## Li4IrO4 (I4/m), (101) surface plane, 9.8-Å-thick slab
DFT-HSE06 results
remark: not the ground state
electron affinity: 2.82 eV

## LiBaAlF6 (P312), (11-20) surface plane, 7.7-Å-thick slab
vdW-DF-C09 results
electron affinity: 1.49 eV

## vacancy-ordered double perovskite rubidium hexabromopalladate, (110) surface plane, 10.9-Å-thick slab
DFT-PBEsol results
electron affinity: 5.72 eV

## ordered Sc0.5Al0.5N (P4/nmm), (110) surface plane, 10.8-Å-thick slab
DFT-r2SCAN results
electron affinity: 2.64 eV

## CdHg2Zn2Te5 (R3m), (010) surface, 8.9 Å film
DFT-PBEsol results
electron affinity: 3.96 eV

## ZrSnS2Se2 (Pmn21), sheet, 3 layers
HSE06+D3(BJ) results
electron affinity: 5.97 eV

## Pb2Bi2S5 (P-3m1), nanosheet, 2 ML
HSE12 results
electron affinity: 5.07 eV

## ordered Hg0.6Zn0.4Te (R3m), (11-20) surface plane, 4.5-Å-thick slab
DFT-PBEsol results
electron affinity: 3.56 eV

## TiGeTe4 (Cmc2_1), nanosheet, 2 ML
DFT (LDA) results
electron affinity: 4.49 eV

## Rb2GeBr2I2 (I4/mmm), (001) surface plane, 9.1-Å-thick slab
DFT-r2SCAN results
electron affinity: 3.47 eV

## ScI3 (scandium triiodide) (R-3), nanosheet, 2 ML
DFT (LDA) results
electron affinity: 4.38 eV

## CdZn2STe2 (P3m1), (11-20) surface plane, 4.2-Å-thick slab
DFT-HSE06 results
electron affinity: 2.99 eV

## Ga3Al2P4Sb (R3m), (11-20) surface plane, 7.9-Å-thick slab
r2SCAN+SOC results
electron affinity: 4.12 eV

## CdHgOSe (Pca21), (100) surface, 16.7 Å film
DFT-r2SCAN results
electron affinity: 5.15 eV

## LaAs2 (P21/c), (001) surface, 20.3 Å film
rSCAN results
electron affinity: 3.37 eV

## YO2 (C2/m), (010) surface plane, 7.4-Å-thick slab
DFT-HSE06 results
electron affinity: 1.10 eV

## In3P2Sb (Cmc2_1), (110) surface plane, 8.4-Å-thick slab
DFT (LDA) results
electron affinity: 4.14 eV

## TlHfS2F (P21/m), (100) surface, 15.0 Å film
DFT-HSE06 results
electron affinity: 4.25 eV

## Pd2Se3 (Cmcm), nanosheet, 2 ML
HSE06+D3 results
electron affinity: 4.28 eV

## half-Heusler ZrNiGe, (110) surface plane, 8.2-Å-thick slab
DFT-HSE06 results
electron affinity: 3.50 eV

## PtSe2 (platinum diselenide) (R-3m), nanosheet, 2 ML
DFT-HSE06 results
electron affinity: 4.28 eV

## CrPS3Te (C2/m), nanosheet, 2 ML
DFT-HSE06 results
electron affinity: 4.81 eV

## BaCaCdAs2 (Cmc2_1), (100) surface plane, 4.4-Å-thick slab
DFT-HSE06 results
electron affinity: 1.70 eV

## La2GeI2 (R-3m), nanosheet, 2 ML
PBEsol+D3(BJ) results
electron affinity: 4.58 eV

## Ga2STe2 (Imm2), (100) surface, 10.3 Å film
HSEsol+SOC results
electron affinity: 3.70 eV

## AgBiSF2 (Cmcm), (100) surface plane, 5.7-Å-thick slab
DFT-PBEsol results
electron affinity: 4.01 eV

## InAlAsSb (R3m), (11-20) surface, 8.6 Å film
DFT-r2SCAN results
electron affinity: 3.90 eV

## TiGeTe6 (C2/m), nanosheet, 1L nanosheet
rev-vdW-DF2 results
electron affinity: 4.55 eV

## GeTe2, (001) film, about 12 Å thick, with S for the outermost Te
DFT-HSE06 results
electron affinity: 4.68 eV

## ordered Cs0.6Rb0.4I, (100) surface slab, ≈8-Å-thick layer, film plane {211} in the underlying cubic frame
DFT (LDA) results
electron affinity: 2.27 eV

## Cd4ZnSeTe4 (Cm), (010) surface plane, 8.9-Å-thick slab
MS0 results
electron affinity: 3.79 eV

## AcPtI, nanosheet
DFT-HSE06 results
electron affinity: 4.00 eV